DFT results

Crystal & Symmetry & Case & Method & Spin-up minus spin-down electron count in the atom's Voronoi cell [electrons] \\
\hline
diamond cubic Si & Fd-3m & In on Si's site next to a vacancy of Si, charge -2, spin 1/2, about C2h symmetry, nucleus: Si with 4 Si at 2.35 to 2.36 Å, 3.92 Å from the atom with the most spin, mean of 4 alike & PBEsol on HSE06 geometries & 0.012 \\